Simulation summary

PBEsol on rescaled r²SCAN geometries gives cleavage through a sheet of interstitial B in the (0001) plane of Ru (P63/mmc) (3.95 B per nm² or 1 per 4 primitive cells of the plane, neutral cell, cut between atomic planes 2.13 Å apart) (remark: not checked against measurements) a relaxed ΔW_sep per B atom (bulk-to-surface E_seg, negative if embrittling) of -1.12 eV, a relative change in relaxed W_sep vs. the pure crystal of -11.7 % and an ideal work of separation to form two relaxed surfaces of 5.41 J/m^2.